First-principles data

Calculations on AuGe [Cmmm] with a learned potential, harmonic, on a structure that the potential relaxed and DFT didn't yield a MLIP-predicted lowest ω_opt(Γ) (< 0 if imaginary) of 16 cm⁻¹, an ω_max(Γ) (MLIP, no LO-TO splitting) of 302 cm⁻¹, a phonon ω_min over cell-doubling q (ML potential, < 0 if imaginary) of 7 cm⁻¹, a largest imaginary phonon frequency from a machine-learning potential (given as negative, 0 if none) of 0 cm⁻¹, a highest phonon frequency from a machine-learned interatomic potential of 302 cm⁻¹ and an average vibrational frequency calculated with a machine-learned force field of 140 cm⁻¹.
Calculations on Cr3CN2 [P4/mmm] with r2SCAN yield a ρ of 5.56 g/cm^3, an energy above the convex hull of competing phases of 715 meV atom⁻¹, an E_coh of 4.47 eV atom⁻¹ and an electronic DOS g(E_F) of 0.48 per eV per atom.